First-principles data

With GGA-PBEsol, we obtain for AlBi3O (Pm-3m) a volume of 23.5 Å³/atom.